{"compound": "NdNi2Sn2", "space_group": "I4/mmm", "method": "r2SCAN meta-GGA", "remark": "4f moments left out", "magnetic moment per atom [μ_B/atom]": 0.0}
{"compound": "Hf2Pb", "space_group": "P4/nmm", "method": "r²SCAN+rVV10", "mean atomic volume [Å3/atom]": 25}
{"compound": "Dy2S3", "space_group": "Pnma", "method": "r2SCAN meta-GGA", "decomposition energy ΔE_d (compound minus competing phases) [meV/atom]": 14}
{"compound": "Mg2BeCl6", "space_group": "P-31m", "method": "r²SCAN+rVV10", "calculated band gap [eV]": 6.5}
{"compound": "NV in diamond (charge state −1, cap: Ge, strain: (+2, +2, +2)%)", "method": "ΔSCF r²SCAN with Berry-phase dipoles", "Stark dipole Δμ_z [D]": 1.77}
{"compound": "NV⁻ in 3C-SiC with side Ge+Ge+Ge at (−2, −2, +2)% strain", "method": "PBE", "zero-phonon energy E_ZPL [eV]": 1.458, "HR factor S": 1.63, "Stark dipole Δμ_z [D]": 1.01}
{"compound": "UO2F2", "space_group": "R-3m", "method": "r²SCAN+rVV10", "crystal density [g cm⁻³]": 6.67, "decomposition energy ΔE_d (compound minus competing phases) [meV/atom]": -96, "cohesion energy [eV per atom]": 6.16, "observed": "density = 6.37 g/cm³ (calculated from X-ray cell, X-ray diffraction)"}
{"compound": "GaN: GaN with 1 C, 1 O and 1 H added, and 2 Ga and 1 N removed, structure fa3dbe", "method": "PBEsol", "total energy change from the initial state [eV]": -14.24}
{"compound": "Ba2CuNiN2", "space_group": "P21/c", "method": "r2SCAN meta-GGA", "magnetic moment per atom [μ_B/atom]": 0.2}
{"compound": "CsPd2P2", "space_group": "I4/mmm", "method": "r²SCAN+rVV10", "calculated band gap [eV]": 0.0}
{"compound": "Hf4MoC3N2", "space_group": "R-3m", "method": "r2SCAN meta-GGA", "formation enthalpy [eV per atom]": -1.2}
{"compound": "Rb2Al2Si3O10", "space_group": "Fdd2", "method": "r2SCAN meta-GGA", "mean atomic volume [Å3/atom]": 15}